Relaxed structures from a DFT study of Al(C2H5)3 adsorbed on Al-terminated γ-TiAl(110) precovered with 17.5 F per nm²

They can include metastable forms and reference structures, such as a clean host or a free molecule. Learned potentials proposed many of the starting structures, and made any amorphous part.

A slab (Al48F24Ti36), relaxed in rev-vdW-DF2 with the first 48 atoms held:
108
Lattice="12.1905 0 0 -4.0635 11.2331 0 0 0 27.5" pbc="T T F"
Al 0 1.404 6
Al 4.064 1.404 6
Al 8.127 1.404 6
Al 0 4.212 6
Al 4.064 4.212 6
Al 8.127 4.212 6
Al 0 7.021 6
Al 4.064 7.021 6
Al 8.127 7.021 6
Al 0 9.829 6
Al 4.064 9.829 6
Al 8.127 9.829 6
Ti 2.032 0 7.404
Ti 6.095 0 7.404
Ti 10.159 0 7.404
Ti 2.032 2.808 7.404
Ti 6.095 2.808 7.404
Ti 10.159 2.808 7.404
Ti -2.032 5.617 7.404
Ti 2.032 5.617 7.404
Ti 6.095 5.617 7.404
Ti -2.032 8.425 7.404
Ti 2.032 8.425 7.404
Ti 6.095 8.425 7.404
Al 0 1.404 8.808
Al 4.064 1.404 8.808
Al 8.127 1.404 8.808
Al 0 4.212 8.808
Al 4.064 4.212 8.808
Al 8.127 4.212 8.808
Al 0 7.021 8.808
Al 4.064 7.021 8.808
Al 8.127 7.021 8.808
Al 0 9.829 8.808
Al 4.064 9.829 8.808
Al 8.127 9.829 8.808
Ti 2.032 0 10.212
Ti 6.095 0 10.212
Ti 10.159 0 10.212
Ti 2.032 2.808 10.212
Ti 6.095 2.808 10.212
Ti 10.159 2.808 10.212
Ti -2.032 5.617 10.212
Ti 2.032 5.617 10.212
Ti 6.095 5.617 10.212
Ti -2.032 8.425 10.212
Ti 2.032 8.425 10.212
Ti 6.095 8.425 10.212
Al 0 1.405 11.604
Al 4.05 1.355 11.642
Al 8.169 1.437 11.635
Al 4.054 4.205 11.6
Al 8.082 4.195 11.633
Al 0.009 4.263 11.631
Al 4.097 7.02 11.569
Al 8.103 7.008 11.634
Al 8.096 9.809 11.595
Al 4.091 9.853 11.609
Al 0.011 7.033 11.687
Al -0.006 9.805 11.706
Ti 2.014 2.809 12.848
Ti 2.135 5.639 12.887
Ti 10.13 5.636 12.945
Ti -2.094 8.413 12.948
Ti 2.165 8.393 12.889
Ti -2.137 11.187 12.913
Ti 2.091 11.203 12.924
Ti 10.177 0.02 13.047
Ti 6.05 5.616 13.04
Ti 6.067 8.429 13.001
Ti 5.878 2.817 13.065
Ti 10.37 2.83 13.07
F 6.85 1.292 14.431
F 9.323 4.329 14.429
F 2.199 1.414 14.517
F 1.798 4.24 14.516
F 2.501 7.006 14.506
F -2.057 6.994 14.644
Al 0.066 9.601 14.629
F 1.893 9.752 14.579
F -2.634 9.865 14.562
Al 4.023 1.565 14.67
Al -0.014 4.127 14.702
Al 4.369 6.957 15.033
Al 8.654 1.31 15.087
Al 7.541 4.315 15.097
Al 7.713 9.93 15.081
Al 7.138 7.043 15.236
Al 4.953 9.81 15.212
Al 11.405 1.598 15.28
Al 4.795 4.064 15.253
F -0.001 11.198 15.584
F -0.048 5.713 15.654
Al -0.735 7.412 15.837
F 8.085 2.808 15.916
F 3.825 5.441 15.945
F 8.171 8.358 15.936
F 3.898 8.508 15.918
F 0.145 0.209 15.996
F 3.833 2.715 16.108
F 0.169 2.951 16.129
F 8.094 5.743 16.091
F 4.006 11.116 16.073
F 10.056 1.494 16.436
F 6.12 4.149 16.434
F 5.784 7.007 16.401
F 6.29 9.864 16.407
F -1.362 7.362 17.373
